First-principles data

## ScZr4N4 (I4/m)
r²SCAN results
electrical resistivity due to phonon scattering at 300 K in the direction of highest conductivity (r²SCAN plus any spin-orbit coupling correction): 26.44 micro-ohm cm

## chalcopyrite-type zinc germanium diphosphide
Boltzmann equation in the hybrid HSE06 results
κph anisotropy ratio (max/min, 300 K, HSE06-BTE): 1.05
LTC in the most thermally resistive direction at 300 K from the phonon Boltzmann equation at the HSE06 level: 40.09 W/m·K
mean relative phonon linewidth at 300 K (HSE06): 0.7 %
mean phonon thermal conductivity at 300 K from Boltzmann transport with the HSE06 hybrid functional: 40.70 W/m·K
observed: thermal conductivity 0.35 W/(cm K) (chalcopyrite, single crystal)

## MoPd3 (Pmmn)
phonons alone in r2SCAN, at 300 K results
conduction-electron mean free path at 300 K calculated with r2SCAN plus any correction for spin-orbit interaction: 7.6 nm
resistivity due to electron-phonon scattering at 300 K: 17.03 micro-ohm cm

## CuAlTeSe (Cc)
AMSET without the carriers' screening of phonons (r2SCAN's bands fitted to HSE06's, with spin-orbit coupling) results
relative contribution of polar optical phonons to hole scattering in the pure crystal at 600 K: 97 %
p-type power factor anisotropy at 600 K (AMSET, best-axis peak over worst-axis value at the same doping): 1.5
maximum p-type power factor along the best axis at 600 K from AMSET: 19.2 μW/(cm K²)
p-type conductivity at p = 10¹⁹ cm⁻³ and 600 K (AMSET): 39 S/cm
hole drift mobility μ computed using AMSET at a carrier density of 10¹⁹ cm⁻³ and 600 K: 24 cm² V⁻¹ s⁻¹

## Sm2MgPtO6 (P21/c)
HSE06 results
remark: 4f levels left out
calculated band gap Eg: 3.9 eV

## PdBi(21-30) surface (P6_3/mmc)
r²SCAN results
work function φ: 4.3 eV

## Ba5Bi2O2 (C2/m)
r2SCAN+rVV10 results
calculated density: 5.25 g cm⁻³
energy above the lowest-energy combination of other phases: 144 meV atom⁻¹
cohesive energy Ec: 4.27 eV/atom

## Zn3Te2Se(1 3 -3) surface (Cc)
r2SCAN+rVV10 results
surface energy: 0.5 J m⁻²

## Ca4PtO6 (R-3c)
r²SCAN results
net spin moment: 0.0 μ_B/atom

## ScCrMn (Amm2)
PBEsol results
volume per atom: 14 Å³ per atom

## HfTe4 (P4/mcc)
Boltzmann equation in the hybrid HSE06 results
remark: without scattering by electrons; metallic, and in good metals electrons carry most of the heat; the lattice part leaves out scattering by electrons, so may be too high
κe at 300 K (Wiedemann–Franz, r2SCAN): 9.30 W/m·K
κph anisotropy ratio (max/min, 300 K, HSE06-BTE): 1.71
LTC in the most thermally resistive direction at 300 K from the phonon Boltzmann equation at the HSE06 level: 2.83 W/m·K
mean phonon thermal conductivity at 300 K from Boltzmann transport with the HSE06 hybrid functional: 3.50 W/m·K

## zavaritskite (bismuthyl fluoride)
r2SCAN with independent particles and HSE06's gap results
νd: 29.3
difference in optical absorption threshold between polarizations: 0.89 eV
ε∞ (IPA): 4.52
theoretical maximum solar cell efficiency for a film 500 nm thick: 0.0 %
optical absorption coefficient α at 589 nm: 0.00 per μm

## CuAl5Te8 (P-42m)
a thermal average over PBEsol's bands (fitted to HSE06's, with spin-orbit coupling) results
HSE06 hole conductivity mass m*_cond: 0.864 m₀

## La2Al2Ge3 (C2/m)
r²SCAN results
relative width of the superconducting gap distribution on the Fermi surface in r2SCAN, with any spin-orbit coupling correction: 39 %
r2SCAN London penetration depth λL in the clean limit, including any SOC correction: 103 nm
ξ_clean (r²SCAN, incl. spin-orbit coupling correction, if any): 111 nm
λ⟨ω²⟩ (r2SCAN, with any SOC correction): 192 meV²
ω_log (r2SCAN, with any SOC correction): 14.0 meV

## Ag3Ga3SiSe8 (P-4), temperature: 300
Boltzmann equation in the hybrid HSE06 results
mean phonon thermal conductivity at 300 K from Boltzmann transport with the HSE06 hybrid functional: 1.14 W/m·K
LTC in the most thermally resistive direction at 300 K from the phonon Boltzmann equation at the HSE06 level: 1.03 W/m·K
κph anisotropy ratio (max/min, 300 K, HSE06-BTE): 1.16
mean ratio of phonon linewidth to phonon frequency at 300 K from the Boltzmann equation with HSE06 force constants: 3.63 %
relative coherence contribution to the lattice thermal conductivity at 300 K (BTE, HSE06): 11.02 %

## Mg2ZnP2 (P3m1)
r²SCAN results
volume per atom: 18 Å³ per atom

## copper(I) tetracyanoborate (P-43m)
HSE06 results
calculated min. direct gap: 4.95 eV
calculated density: 1.84 g cm⁻³
energy above the lowest-energy combination of other phases: 510 meV atom⁻¹
observed: density 1.849 g/cm³ (from X-ray cell)

## Zr2CSb (P6_3/mmc)
r²SCAN results
bulk elastic modulus: 143 GPa

## RbPSe3 (P3121)
phonons at Γ and the response to a field (r2SCAN+rVV10) results
low-frequency dielectric constant used as input to AMSET: 7.6
effective polar optical phonon energy: 12 meV

## BaMg2S3 (Immm)
G0W0 with spin-orbit coupling results
calculated band gap Eg: 3.8 eV

## AgCuAl2S4 (I-4)
HSE06 results
volume per atom: 20 Å³ per atom

## Ti3GaC2 (P63/mmc)
r²SCAN results
λ⟨ω²⟩ (r2SCAN, with any SOC correction): 376 meV²
ω_log: 25.7 meV

## Heusler Rh2NiSn(2 2 1) surface
r²SCAN results
surface energy: 1.8 J m⁻²

## GaS (R-3m)
G0W0 from r2SCAN (with r2SCAN's spin-orbit coupling added) results
calculated spin-orbit-corrected G0W0 minimum direct gap: 2.94 eV
smallest vertical gap minus band gap by single-shot GW including spin-orbit effects: 0.28 eV